Simulation summary

## amorphous oxide of Ga and Zn in the atomic ratio 1:1, Zn atom (bonded to 4 O; to 3 O without the defect; 2.19 Å from the defect) at interstitial H (charge -1; as a hydroxyl; nearest metals Zn at 2.2 Å, Zn at 2.3 Å, Ga at 2.4 Å, Ga at 2.5 Å and Zn at 2.6 Å)
DFT-r2SCAN results
remark: such values missed their lab check; a learned potential made the glass; metals trap two of the electrons; includes a lasting rearrangement of the glass; the sign means little, as η is near 1
⁶⁷Zn NMR quadrupolar coupling parameter C_Q: 11.8 MHz
η (EFG): 0.90